Calculated properties

## HfBr₄ on a (2×1)-O overlayer at threefold hollows on W(110), θ_O = 1/2 ML, not dissociated, surface concentration 0.88E14 cm-2
r²SCAN+rVV10 results
remark: partly dissociated, with a bond stretched by over 18%
shortest Br_ads–W_surf bond distance: 2.75 Å
shortest Hf_ads–O_surf bond distance: 2.03 Å
largest change in Br–Hf bond distance upon adsorption: 0.539 Å